Computed values

Compound & Space group & Case & Theory & Remark & Result \\
\hline
CrCu₈ (001) & I4/mmm & film thickness 7.3 Å & DFT-r2SCAN & - & N(E) within ~0.2 eV of EF 0.379 states/eV per atom; spin polarization around the Fermi energy -3.68 %; largest atomic spin magnetic moment 3.950 μ_B \\
Ba₂Pt₅Si & I4mm & - & SOGGA & - & N(E) within ~0.4 eV of EF 0.371 states/eV per atom \\
Ge11Si5 & P3m1 & neutral Ge vacancy (site 2 of 11), 48-atom cell, Si-rich & PET-OMat-S (machine-learned potential) & - & E_f 2.35 eV \\
Ta₃W (0001) & R3̄m & film thickness 4.7 Å & EAM (force field) & - & surface formation energy 2.74 J/m2 \\
CaMg₈ & I4/mmm & Cd-for-Mg substitution (next to 1 Ca and 11 Mg), substitution level 1/24 & DFT-PBEsol & - & N(E) within ~0.4 eV of EF 0.482 states/eV per atom \\
HfZrNbN₃ & P6̄m2 & - & DFT-HSE06 & - & N(E) within ~0.4 eV of EF 0.151 states/eV per atom \\
ReAl₁₂ & Im3̄ & In-for-Al substitution, 2.08% In doping & r2SCAN-L & - & N(E) within ~0.4 eV of EF 0.266 states/eV per atom \\
Hf₃Zr₇Ga₃Sb₃ & P6̄2m & neutral Ga-on-Hf antisite, calculated in a cell of 32 atoms & DFT-HSE06 & - & N(E) within ~0.4 eV of EF 0.477 states/eV per atom \\
YSc₂PtGa₃Ge₂ & Amm2 & neutral H in an interstitial position, supercell size: 36 atoms, reference: pure elements & TM & doubtful: it includes the strain energy of another functional's geometry & E_f 0.31 eV \\
Ca₃Cu₄Si₂ (010) & C2/m & film thickness 6.0 Å & DFT-PBEsol & - & N(E) within ~0.2 eV of EF 0.768 states/eV per atom \\
Li2PtAl & F-43m & (110) surface, 6.4 Å film & HSE12s & doubtful: it includes the strain energy of another functional's geometry & surface formation energy 1.11 J/m2 \\
Au7Ag5 & C2/m & - & BEEF-vdW & doubtful: it includes the strain energy of another functional's geometry & formation energy -0.03 eV atom⁻¹ \\
Ti₂CSi & P6₃/mmc & - & DFT-r2SCAN & - & N(E) within ~0.4 eV of EF 0.366 states/eV per atom \\
HfMoPt₄Si₆ & Pm & neutral Pt vacancy defect (site 1 of 4), calculated in a cell of 24 atoms & DFT (LDA) & - & N(E) within ~0.4 eV of EF 0.312 states/eV per atom \\
Sc₂AgAl₂ & P4/mbm & - & DFT (LDA) & - & N(E) within ~0.4 eV of EF 0.735 states/eV per atom \\
NaInSe₂ (112̄0) & R3̄m & film thickness 9.9 Å & LAK & - & EA 3.56 eV \\
stannite Cu₂ZnSiTe₄ & - & S-for-Te substitution, substitution level 1/16 & DFT-HSE06 & - & substitution energy -0.39 eV \\
ScTaO₄ & Pmn2₁ & - & r2SCAN+rVV10 & doubtful: it includes the strain energy of another functional's geometry & formation energy -3.34 eV atom⁻¹ \\
Cs₂ZrBr₅I & I4mm & neutral I vacancy defect, calculated in a cell of 36 atoms & r2SCAN+rVV10 & - & net spin magnetization integrated over the cell 1 μ_B; largest atomic spin magnetic moment 0.386 μ_B \\
ZrNi2Si2 & I4/mmm & Re substituting for Ni, 1 in 10 & DFT (LDA) & - & N(E) within ~0.4 eV of EF 0.551 states/eV per atom \\
Sc₂Fe₃Al & P6₃/mmc & - & PET-OMat-S (machine-learned potential) & - & modulus of rigidity (Hill average) 56.38 GPa; Hill-averaged Young's modulus 140.5 GPa; stiffness matrix element C11 179.4 GPa; stiffness matrix element C12 46.51 GPa; stiffness matrix element C13 49.15 GPa; stiffness matrix element C33 181.0 GPa \\
CrP₂ (100) & C2/m & film thickness 17.6 Å & DFT-r2SCAN & - & N(E) within ~0.2 eV of EF 0.322 states/eV per atom \\
beta-Y2Si2O7 & C2/m & Ru substituting for Si, 1 in 6 & optB88-vdW & doubtful: it includes the strain energy of another functional's geometry & substitution energy 7.87 eV \\
VPt₉Pd₂ & P4/mmm & Cr-for-vanadium substitution, substitution level 1/4 & DFT-r2SCAN & - & N(E) within ~0.4 eV of EF 1.216 states/eV per atom; spin polarization around the Fermi energy 15.09 %; largest atomic spin magnetic moment 3.189 μ_B \\
Mn₄AlSnC₂ & P6̄m2 & - & DFT (LDA) & not the ground state; doubtful: it includes the strain energy of another functional's geometry & formation energy -0.08 eV atom⁻¹ \\
CoPt3 & I4/mmm & (100) surface, 3.8 Å film & r2SCAN+rVV10 & - & electron work function 5.37 eV \\
Ga₃Al₂PAs₄ & P1 & neutral Al-on-As antisite (site 4 of 4), calculated in a cell of 30 atoms & PBEsol+D3(BJ) & doubtful & net spin magnetization integrated over the cell 0.000 μ_B \\
La₂Pd₃Ga₄Sn & P4̄m2 & neutral La-on-Ga antisite (site 3 of 3), supercell size: 30 atoms, reference: pure elements & DFT-r2SCAN & - & E_f 1.55 eV \\
BaRh2In & R-3m & (11-20) surface, 11.5 Å film & DFT-PBEsol & - & surface formation energy 1.04 J/m2 \\
Cd₂Zn₂Se₃Te (112̄0) & R3m & film thickness 8.4 Å & DFT-r2SCAN & - & surface formation energy 0.32 J/m2 \\
L12 VPt₃ (311) & - & film thickness 7.0 Å & DFT-PBEsol & - & mean nearest-neighbour distance 2.497 Å; film thickness (nucleus to nucleus) 5.510 Å; minimum distance between any two atoms 2.363 Å \\
pyrite-type PdN2 & Pa-3 & Sn substituting for Pd, 1 in 16 & N12 & - & calculated energy gap between occupied and unoccupied states 0.000 eV \\